With r2SCAN, we obtain for the (11-20) facet of NiCo<sub>2</sub>Si<sub>6</sub> (P-3m1) (t<sub>film</sub> = 3.8 Å) a surface energy of 1.7 J/m². With rev-vdW-DF2, we obtain for CuSnO2 (P4mm) (remark: doubtful) a density of states within about 0.2 eV of the Fermi level of 0.361 states/eV per atom. With r2SCAN, we obtain for ZnHgMg<sub>2</sub>O<sub>4</sub> (Amm2) a lattice constant a of 3.308 Å, a lattice constant b of 7.863 Å, a lattice constant c of 8.429 Å, a density of 5.734 g/cm³, a mean distance to the nearest neighbour of 1.990 Å and a shortest distance between two atoms of 1.939 Å. Calculations on the (010) surface of In2Ga2AlP5 (Imm2) (7.9 Å film) with TPSS yield an ionization potential of 5.3 eV. With PBE, we obtain for Ta<sub>2</sub>YLaO<sub>8</sub> (C2) a mean electron mass of 1.28 electron masses. With PBEsol, we obtain for ZnMgSe<sub>2</sub> (P3m1) a hole mass (harmonic mean over directions) of 0.337 m_e, a shear modulus (Hill average) of 19.24 GPa, a Young's modulus (Hill average) of 51.70 GPa, an elastic constant C11 of 82.39 GPa and an elastic constant C12 of 43.37 GPa. Calculations on a neutral missing Al atom (next to 8 Al, 3 Nb and 1 Ta) in Al<sub>6</sub>NbTa (C2/m) (24-site supercell) with PBEsol yield a density of states within about 0.4 eV of the Fermi level of 0.386 states/eV per atom. Calculations on a sheet of InGaTe2 with r2SCAN (remark: doubtful) yield an ionization potential of 5.6 eV. Calculations on a neutral missing In atom (4-fold site) in GaInO<sub>3</sub> (Cm) (30-site supercell) with LDA yield a net spin moment of the cell of 3 μB and a largest spin moment on one atom of 0.462 μB. With LAK, we obtain for a (11-20) film of ScAlN2 (about 8 Å thick ({110} on the underlying cubic axes), with In for the outermost Al) an ionization potential of 3.8 eV. With PBEsol, we obtain for neutral W on the Nb site in W<sub>3</sub>Nb<sub>2</sub> (I4/mmm) (25-site supercell) a density of states within about 0.4 eV of the Fermi level of 0.506 states/eV per atom. With PBEsol+D3, we obtain for In2Ga2SSe3 (P3m1) a calculated widest gap near the Fermi level of 0.521 eV and a calculated gap between filled and empty levels of 0.521 eV. Calculations on a (110)-oriented slab of CdAg<sub>2</sub>Li (film thickness ~9 Å) with rev-vdW-DF2 yield a calculated band gap of 0.0 eV. Calculations on In substituting for Sn (site 1 of 2) in BeCdSn2P4 (I-4) (1 in 8) with PET-OMat-S (machine-learned potential) yield a substitution energy of 0.2 eV. Calculations on Sn<sub>2</sub>SiGe<sub>3</sub> (P3m1) with PBE yield a lattice constant a of 4.249 Å and a lattice constant c of 10.43 Å. Calculations on neutral As on the Ga site in AlGaAsSb (R3m) (biaxially strained by +0.8% in the (0001) plane (ordered-cell indices), supercell of 28 atoms, chemical potentials of the pure elements) with r2SCAN (remark: doubtful) yield a defect formation energy of 1.7 eV.